r²SCAN gives PPtTh in P-6m2 an energy of formation of -1.49 eV per atom. r²SCAN+D4 gives F4IO2Sb in P-1 an energy of formation of -1.59 eV per atom. r²SCAN predicts that HgOSc3 in Pm-3m has an energy of formation of -1.63 eV per atom. LDA predicts that BaN4WZn2 in I-42m has an energy of formation of -0.64 eV per atom. r²SCAN+rVV10 predicts that zinc blende AsGa in F-43m has an energy of formation of -0.44 eV per atom. Measurements on it find a formation enthalpy of -17 kcal/mol (298 K). HSE06 gives sillimanite (Al2O5Si) an energy of formation of -3.06 eV per atom. When it is measured, the formation enthalpy is -623.7 kcal/mol, or -3.381 eV/atom (sillimanite, 291 K). r²SCAN predicts that Ge6LiSr2 in Amm2 has an energy of formation of -0.29 eV per atom. HSE06 predicts that GeHgLi2Te4 in I-4 has an energy of formation of -0.55 eV per atom.